Simulation summary

DFT (r2SCAN) gives AuCuSi2 (P2/m) an average interband contribution to Im(ε) in the 800–2500 nm range of 16.